- the reaction Rh(acac)(cod)* + O* → Rh(acac)* + cyclo[CH(O)CH2CH2CHCHCH2CH2CH]* on Rh(111) precovered with 7.6 O per nm², 1.57 nm² cell, acac: acetylacetonate, cod: 1,5-cyclooctadiene: harmonic transition-state theory on r2SCAN+rVV10//rev-vdW-DF2 (remark: the same calculation in rev-vdW-DF2 missed its lab check on clean surfaces' barriers; the layer rearranges into a higher form than its reference, and a lower one may exist; the layer has a lower arrangement that the search missed; the barrier may be too high, as the path starts above the reactants' lowest state; the search may have missed a lower arrangement of the layer; the barrier may be too low, as DFT didn't follow the whole path; DFT didn't follow the whole path; the slab's lower magnetic state isn't used; may be too fast, as any rise to the separated fragments isn't counted) log10 of the forward rate coefficient in s⁻¹ per surface site at 200 °C, for unit coverages of the reactants -29.5, log10 of the forward rate coefficient in s⁻¹ per surface site at 300 °C, for unit coverages of the reactants -22.3, log10 of the forward rate coefficient in s⁻¹ per surface site at 400 °C, for unit coverages of the reactants -17.3